Simulation summary

Calculations on an O atom (bonded to 3 In; 3.72 Å from the defect) at an O vacancy holding one H (charge +1; as H on metal; the missing O was bonded to 3 In and 1 Ga; nearest metals In at 2.2 Å, In at 2.2 Å, In at 2.2 Å, Ga at 2.3 Å and Ga at 4.0 Å) in amorphous In-Ga oxide (In:Ga = 2:1) with r²SCAN (remark: not checked against measurements; a learned potential made the glass; without the cell's charged background, about 0.2 eV higher per unit of positive charge; with the core hole its sign may differ) yield an initial-state O 1s binding-energy shift (relative to its element's mean in the defect-free film) of -0.69 eV and an initial-state O 1s binding-energy shift (relative to the same atom without the defect) of 0.05 eV.